Calculations on a pair made of W substituting for Hf and an O monovacancy (WHf–VO) in monoclinic HfO₂ (on the O site with 3 Hf neighbours at a mean 2.08 Å, net spin 2 μB at charge +2 and 1 μB at charge +1, in a metastable form at charge +2 and +1) with HSE (remark: the host also self-traps holes; such energies were too low in their lab check) yield an Eem^vert (h⁺ capture, initial q = +1) of 2.39 eV and a vertical valence-band-to-defect transition energy, initial charge +2 of 4.37 eV. With r²SCAN, we obtain for a pair made of C substituting for O and F substituting for O (CO–FO) in alpha-quartz SiO₂ (space group P3₂21) (net spin 0 μB at charge +3 and 1 μB at charge +2) (remark: one charge is never the lowest (negative U); the pair isn't bound at some charges; an unsure charge correction; such energies were too low in their lab check) a vertical optical emission energy, conduction band to defect, charge +3 before capture of 4.74 eV and a vertical valence-band-to-defect transition energy, initial charge +3 of 1.87 eV. Calculations on a pair made of Mg substituting for Hf and a H interstitial (Mg(Hf)–Hᵢ) in ordered Hf₀.₅Zr₀.₅O₂ (space group Pc) (net spin 1 μB at charge -2 and 0 μB at charge -3) with r²SCAN (remark: one charge is never the lowest (negative U); the pair isn't bound at some charges; the host also self-traps holes; such energies were too low in their lab check) yield an Eem^vert (h⁺ capture, initial q = -3) of 0.44 eV.